| Crystal | System | Functional | Remark | Result |
|---|---|---|---|---|
| low-cristobalite SiO2(101) with 4.9 single silanol groups per square nanometre | reaction O-Sc(C5H5)2* + O3 → O-Sc(C5H5)(C5H5O3)* (oxidant's insertion; following O-H* + ScCp3 → O-Sc(C5H5)2* + CpH; the grafted Sc is bonded to one O and one OH of the surface), surface cell area 1.63 nm² | RPBE//r2SCAN+rVV10 | not checked against measurements | adsorption energy before reaction (negative if bound) -0.23 eV; reaction energy relative to the separated reactants -0.62 eV; reaction energy for the lowest-energy site found, from separated reactants to product -0.73 eV |
| Ge(110) with a single hydrogen atom chemisorbed on each first-layer germanium atom | etch step (*Ge)(*GeH)2Ge• + Br2(g) → (*Ge)(*GeH)2GeBr + Br(g) (the dangling bond taking Br from Br2), 1.36 nm² supercell | r2SCAN+rVV10 | not checked against measurements; without the halogen atom's spin-orbit coupling | reactant adsorption energy (negative if bound) -0.48 eV; E_rxn (non-interacting products minus non-interacting reactants) -1.12 eV; energy of reaction from infinitely separated reactants to surface-bound products prior to desorption -1.78 eV |
| otherwise H-covered Si(001)-2×1 | reaction GeH3SiH3(g) → GeH2SiH3* + H* (dissociative adsorption) at neighbouring atoms of two dimers in one row (bare Si and bare Si), 2.36 nm² cell | HSE06-D3(BJ)//r2SCAN+rVV10 | not checked against measurements | adsorption energy before reaction (negative if bound) -0.62 eV; reaction energy relative to the separated reactants -2.95 eV |
| β-Si3N4(0001) substrate with reactive-site densities of 6.0 NH2/nm² and 6.0 NH/nm² | reaction N-H* + Sb(OEt)3 → N-Sb(OEt)2* + EtOH (first ligand exchange), surface cell area 1.50 nm² | ωB97M-V//r2SCAN+rVV10 | not checked against measurements | adsorption energy before reaction (negative if bound) -1.07 eV; reaction energy with both reactants and products at infinite separation -0.36 eV; E_rxn with the gaseous product still adsorbed, relative to the separated reactants -0.95 eV; E_des of the gaseous product 0.60 eV |
| α-Al2O3(0001) with a hydroxylated surface: terminal OH 5.1 nm⁻², bridging OH 5.1 nm⁻² | reaction O-H* + ZrCp(NMe2)3 → O-Zr(C5H5)(NMe2)2* + HNMe2 (first ligand exchange), surface cell area 1.37 nm² | r2SCAN+rVV10 | not checked against measurements | adsorption energy before reaction (negative if bound) -1.75 eV; ΔE_rxn from the separated reactants to the separated products, at the most favourable site found -1.82 eV |